Q: What does r²SCAN give for Al3Mo (C2/m, #12)?
A: The rms vibrational amplitude of molybdenum along a single axis at T = 0 K is 0.031 Å and the rms vibrational amplitude of aluminum along a single axis at T = 0 K is 0.049 Å.

Q: What does r²SCAN give for full-Heusler SnMnCo2?
A: The rms vibrational amplitude of cobalt along a single axis at T = 0 K is 0.039 Å, the rms vibrational amplitude of manganese along a single axis at T = 0 K is 0.040 Å and the rms vibrational amplitude of tin along a single axis at T = 0 K is 0.032 Å.

Q: What does r2SCAN+U give for Mn2CaBaO5 (P4/mmm, #123)?
A: The rms vibrational amplitude of barium along a single axis at T = 0 K is 0.034 Å, the rms vibrational amplitude of calcium along a single axis at T = 0 K is 0.045 Å, the rms vibrational amplitude of manganese along a single axis at T = 0 K is 0.036 Å and the rms vibrational amplitude of oxygen along a single axis at T = 0 K is 0.057 Å.

Q: What does r²SCAN give for MgCu2SiS4 (I-42m, #121)?
A: The rms vibrational amplitude of copper along a single axis at T = 0 K is 0.053 Å, the rms vibrational amplitude of magnesium along a single axis at T = 0 K is 0.061 Å, the rms vibrational amplitude of silicon along a single axis at T = 0 K is 0.047 Å and the rms vibrational amplitude of sulfur along a single axis at T = 0 K is 0.050 Å.

Q: What does r²SCAN give for Bi2Ba2O5 (P2_1/c, #14)?
A: The rms vibrational amplitude of barium along a single axis at T = 0 K is 0.040 Å, the rms vibrational amplitude of bismuth along a single axis at T = 0 K is 0.033 Å and the rms vibrational amplitude of oxygen along a single axis at T = 0 K is 0.068 Å.

Task: estimate the r²SCAN result for ZnCr2Se4 (Fd-3m).
Answer: rms vibrational amplitude of zinc along a single axis at T = 0 K 0.046 Å, rms vibrational amplitude of chromium along a single axis at T = 0 K 0.042 Å and rms vibrational amplitude of selenium along a single axis at T = 0 K 0.039 Å

Task: estimate the r²SCAN result for WTa3 (Immm, #71).
Answer: rms vibrational amplitude of tantalum along a single axis at T = 0 K 0.028 Å and rms vibrational amplitude of tungsten along a single axis at T = 0 K 0.027 Å

Task: estimate the r²SCAN result for TmPS (Pnma, #62).
Answer: rms vibrational amplitude of thulium along a single axis at T = 0 K 0.032 Å, rms vibrational amplitude of phosphorus along a single axis at T = 0 K 0.049 Å and rms vibrational amplitude of sulfur along a single axis at T = 0 K 0.046 Å

Task: estimate the r2SCAN+U result for SrMnS2O8 (R-3, #148).
Answer: rms vibrational amplitude of strontium along a single axis at T = 0 K 0.046 Å, rms vibrational amplitude of manganese along a single axis at T = 0 K 0.046 Å, rms vibrational amplitude of sulfur along a single axis at T = 0 K 0.042 Å and rms vibrational amplitude of oxygen along a single axis at T = 0 K 0.062 Å

Task: estimate the r²SCAN result for PdZnLa2O6 (P2_1/c, #14).
Answer: rms vibrational amplitude of lanthanum along a single axis at T = 0 K 0.034 Å, rms vibrational amplitude of zinc along a single axis at T = 0 K 0.040 Å, rms vibrational amplitude of palladium along a single axis at T = 0 K 0.029 Å and rms vibrational amplitude of oxygen along a single axis at T = 0 K 0.058 Å

Task: estimate the r2SCAN+U result for SrCaFe(PO4)2 (P-1).
Answer: rms vibrational amplitude of strontium along a single axis at T = 0 K 0.043 Å, rms vibrational amplitude of calcium along a single axis at T = 0 K 0.048 Å, rms vibrational amplitude of iron along a single axis at T = 0 K 0.045 Å, rms vibrational amplitude of phosphorus along a single axis at T = 0 K 0.041 Å and rms vibrational amplitude of oxygen along a single axis at T = 0 K 0.060 Å

Q: What does r²SCAN give for Ga2MnSe4 (I-4, #82)?
A: The rms vibrational amplitude of manganese along a single axis at T = 0 K is 0.051 Å, the rms vibrational amplitude of gallium along a single axis at T = 0 K is 0.045 Å and the rms vibrational amplitude of selenium along a single axis at T = 0 K is 0.044 Å.

Q: What does r²SCAN give for SnCs2As2O6 (P-3m1, #164)?
A: The rms vibrational amplitude of cesium along a single axis at T = 0 K is 0.048 Å, the rms vibrational amplitude of tin along a single axis at T = 0 K is 0.034 Å, the rms vibrational amplitude of arsenic along a single axis at T = 0 K is 0.039 Å and the rms vibrational amplitude of oxygen along a single axis at T = 0 K is 0.060 Å.

Task: estimate the r²SCAN result for NiB (Pnma).
Answer: rms vibrational amplitude of nickel along a single axis at T = 0 K 0.039 Å and rms vibrational amplitude of boron along a single axis at T = 0 K 0.056 Å

Q: What does r2SCAN+rVV10 give for BaSiS3 (C2/c, #15)?
A: The rms vibrational amplitude of barium along a single axis at T = 0 K is 0.043 Å, the rms vibrational amplitude of silicon along a single axis at T = 0 K is 0.051 Å and the rms vibrational amplitude of sulfur along a single axis at T = 0 K is 0.059 Å.

Q: What does r²SCAN give for adamite (Zn2AsO5H)?
A: The rms vibrational amplitude of zinc along a single axis at T = 0 K is 0.045 Å, the rms vibrational amplitude of hydrogen along a single axis at T = 0 K is 0.137 Å, the rms vibrational amplitude of arsenic along a single axis at T = 0 K is 0.035 Å and the rms vibrational amplitude of oxygen along a single axis at T = 0 K is 0.061 Å.

Task: estimate the r2SCAN+rVV10 result for ThCaCs2Te4 (P2/m, #10).
Answer: rms vibrational amplitude of cesium along a single axis at T = 0 K 0.050 Å, rms vibrational amplitude of calcium along a single axis at T = 0 K 0.056 Å, rms vibrational amplitude of thorium along a single axis at T = 0 K 0.033 Å and rms vibrational amplitude of tellurium along a single axis at T = 0 K 0.042 Å

Q: What does r²SCAN give for Mg2AsN3 (Cmc2_1, #36)?
A: The rms vibrational amplitude of magnesium along a single axis at T = 0 K is 0.050 Å, the rms vibrational amplitude of arsenic along a single axis at T = 0 K is 0.032 Å and the rms vibrational amplitude of nitrogen along a single axis at T = 0 K is 0.052 Å.

Q: What does r²SCAN give for AuMgCa (Pnma, #62)?
A: The rms vibrational amplitude of calcium along a single axis at T = 0 K is 0.055 Å, the rms vibrational amplitude of magnesium along a single axis at T = 0 K is 0.061 Å and the rms vibrational amplitude of gold along a single axis at T = 0 K is 0.038 Å.

Q: What does r2SCAN+U give for Fe2Ge3O8 (C2/m, #12)?
A: The rms vibrational amplitude of iron along a single axis at T = 0 K is 0.042 Å, the rms vibrational amplitude of germanium along a single axis at T = 0 K is 0.033 Å and the rms vibrational amplitude of oxygen along a single axis at T = 0 K is 0.051 Å.

Task: estimate the r2SCAN+U result for MnP2O6 (C2/c, #15).
Answer: rms vibrational amplitude of manganese along a single axis at T = 0 K 0.045 Å, rms vibrational amplitude of phosphorus along a single axis at T = 0 K 0.043 Å and rms vibrational amplitude of oxygen along a single axis at T = 0 K 0.063 Å

Task: estimate the r²SCAN result for Ca2NBr (R-3m, #166).
Answer: rms vibrational amplitude of calcium along a single axis at T = 0 K 0.048 Å, rms vibrational amplitude of nitrogen along a single axis at T = 0 K 0.061 Å and rms vibrational amplitude of bromine along a single axis at T = 0 K 0.046 Å

Q: What does r2SCAN+U give for TiCoTeO6 (P-31c, #163)?
A: The rms vibrational amplitude of cobalt along a single axis at T = 0 K is 0.043 Å, the rms vibrational amplitude of titanium along a single axis at T = 0 K is 0.041 Å, the rms vibrational amplitude of tellurium along a single axis at T = 0 K is 0.030 Å and the rms vibrational amplitude of oxygen along a single axis at T = 0 K is 0.053 Å.

Q: What does r²SCAN give for matlockite (PbClF) (P4/nmm, #129)?
A: The rms vibrational amplitude of lead along a single axis at T = 0 K is 0.039 Å, the rms vibrational amplitude of chlorine along a single axis at T = 0 K is 0.062 Å and the rms vibrational amplitude of fluorine along a single axis at T = 0 K is 0.068 Å.